Calculated properties

Compound, Space group, observed, Functional, Remark, Result
TiBr2, "P-3m1, No. 164", "density = 4.66 g/cm³ (CdI2 type, X-ray diffraction), a = 3.629, c = 6.492 Å (CdI2 type)", PBE+D3(BJ), -, volumetric mass density 5.084 g/cm^3; mean NN distance 2.612 Å; a-axis lattice constant 3.453 Å; lattice parameter c 6.570 Å; ⟨d⟩ from the Br site to its 3 NNs 2.612 Å
Sr2HfTiO6, "I4/m, No. 87", -, PW91, doubtful, conduction-band effective mass 0.77 m_0